DFT results

## nickel substituted for silicon at the (011) twin boundary in MnP-structured NiSi, Si-site substitution 2.0 Å off the boundary plane, one antisite per 0.66 nm² of boundary
r²SCAN results
remark: not checked against measurements
bulk-to-segregation-site energy difference for the solute, substitutional in bulk NiSi as reference (negative = exothermic segregation): 0.09 eV